DFT results

We ran rev-vdW-DF2 on WH2 adsorbed on W(110) and found that its shortest bond from adsorbate W to surface W is 2.48 Å, its smallest bond length between H of the adsorbate and W of the surface is 1.89 Å and its d_W–H of the adsorbed species is 1.89 Å.